First-principles data

* NaCr3O8 in C2/m: PBEsol+DMFT at 600 K, paramagnetic largest unscreened (instantaneous) local moment along one axis within DMFT 3.00 Bohr magnetons, maximum persistent local magnetic moment along one axis in the paramagnetic state (DMFT) 2.8 Bohr magnetons, DMFT band gap in the paramagnetic phase 1.6 eV
* Ba2CoMoO6 in Fm-3m: PBEsol+DMFT at 600 K, paramagnetic largest unscreened (instantaneous) local moment along one axis within DMFT 2.89 Bohr magnetons, maximum persistent local magnetic moment along one axis in the paramagnetic state (DMFT) 2.9 Bohr magnetons, DMFT band gap in the paramagnetic phase 1.7 eV
* dolerophanite (Cu2O(SO4)): PBEsol+DMFT at 600 K, paramagnetic largest unscreened (instantaneous) local moment along one axis within DMFT 0.96 Bohr magnetons, maximum persistent local magnetic moment along one axis in the paramagnetic state (DMFT) 0.9 Bohr magnetons
* LaCrTeO6 in P-31c: PBEsol+DMFT at 600 K, paramagnetic largest unscreened (instantaneous) local moment along one axis within DMFT 3.07 Bohr magnetons, maximum persistent local magnetic moment along one axis in the paramagnetic state (DMFT) 2.9 Bohr magnetons, DMFT band gap in the paramagnetic phase 3.1 eV
* LiMn2F5 in Cmcm: PBEsol+DMFT at 600 K, paramagnetic largest unscreened (instantaneous) local moment along one axis within DMFT 4.93 Bohr magnetons, maximum persistent local magnetic moment along one axis in the paramagnetic state (DMFT) 4.9 Bohr magnetons, DMFT band gap in the paramagnetic phase 6.4 eV
* BaCoTeO6 in P6322: PBEsol+DMFT at 600 K, paramagnetic largest unscreened (instantaneous) local moment along one axis within DMFT 1.54 Bohr magnetons, maximum persistent local magnetic moment along one axis in the paramagnetic state (DMFT) 1.0 Bohr magnetons
* Li2CrCl4 in C2/m: PBEsol+DMFT at 600 K, paramagnetic largest unscreened (instantaneous) local moment along one axis within DMFT 4.00 Bohr magnetons, maximum persistent local magnetic moment along one axis in the paramagnetic state (DMFT) 3.9 Bohr magnetons, DMFT band gap in the paramagnetic phase 1.9 eV
* stannite-type Cu2CoGeS4: PBEsol+DMFT at 600 K, paramagnetic largest unscreened (instantaneous) local moment along one axis within DMFT 2.85 Bohr magnetons, maximum persistent local magnetic moment along one axis in the paramagnetic state (DMFT) 2.8 Bohr magnetons, DMFT band gap in the paramagnetic phase 1.2 eV
* Mn5CrO8 in C2/m: PBEsol+DMFT at 600 K, paramagnetic largest unscreened (instantaneous) local moment along one axis within DMFT 4.83 Bohr magnetons, maximum persistent local magnetic moment along one axis in the paramagnetic state (DMFT) 4.8 Bohr magnetons, DMFT band gap in the paramagnetic phase 2.2 eV
* Cd3MnS4 in P-43m: PBEsol+DMFT at 600 K, paramagnetic largest unscreened (instantaneous) local moment along one axis within DMFT 4.81 Bohr magnetons, maximum persistent local magnetic moment along one axis in the paramagnetic state (DMFT) 4.8 Bohr magnetons, DMFT band gap in the paramagnetic phase 1.7 eV
* FeTi2VO7 in P21/c: PBEsol+DMFT at 600 K, paramagnetic largest unscreened (instantaneous) local moment along one axis within DMFT 4.74 Bohr magnetons, maximum persistent local magnetic moment along one axis in the paramagnetic state (DMFT) 4.7 Bohr magnetons, DMFT band gap in the paramagnetic phase 0.8 eV
* CrRuBr6 in P2/m: PBEsol+DMFT at 600 K, paramagnetic largest unscreened (instantaneous) local moment along one axis within DMFT 3.36 Bohr magnetons, maximum persistent local magnetic moment along one axis in the paramagnetic state (DMFT) 3.2 Bohr magnetons
* Li3Ni2SbO6 in C2/m: PBEsol+DMFT at 600 K, paramagnetic largest unscreened (instantaneous) local moment along one axis within DMFT 1.92 Bohr magnetons, maximum persistent local magnetic moment along one axis in the paramagnetic state (DMFT) 1.9 Bohr magnetons, DMFT band gap in the paramagnetic phase 4.3 eV
* Na2TiCl4 in Pbam: PBEsol+DMFT at 600 K, paramagnetic largest unscreened (instantaneous) local moment along one axis within DMFT 2.07 Bohr magnetons, maximum persistent local magnetic moment along one axis in the paramagnetic state (DMFT) 2.0 Bohr magnetons, DMFT band gap in the paramagnetic phase 2.0 eV
* kieserite-type CoSeO4·H2O: PBEsol+DMFT at 600 K, paramagnetic largest unscreened (instantaneous) local moment along one axis within DMFT 2.90 Bohr magnetons, maximum persistent local magnetic moment along one axis in the paramagnetic state (DMFT) 2.9 Bohr magnetons, DMFT band gap in the paramagnetic phase 3.2 eV
* FeTiTaO6 in P42nm: PBEsol+DMFT at 600 K, paramagnetic largest unscreened (instantaneous) local moment along one axis within DMFT 4.71 Bohr magnetons, maximum persistent local magnetic moment along one axis in the paramagnetic state (DMFT) 4.7 Bohr magnetons, DMFT band gap in the paramagnetic phase 2.3 eV
* Cr3BO6 in Pnma: PBEsol+DMFT at 600 K, paramagnetic largest unscreened (instantaneous) local moment along one axis within DMFT 3.06 Bohr magnetons, maximum persistent local magnetic moment along one axis in the paramagnetic state (DMFT) 2.9 Bohr magnetons, DMFT band gap in the paramagnetic phase 2.4 eV
* Cd3Mn2O5 in C2/m: PBEsol+DMFT at 600 K, paramagnetic largest unscreened (instantaneous) local moment along one axis within DMFT 4.87 Bohr magnetons, maximum persistent local magnetic moment along one axis in the paramagnetic state (DMFT) 4.9 Bohr magnetons, DMFT band gap in the paramagnetic phase 1.2 eV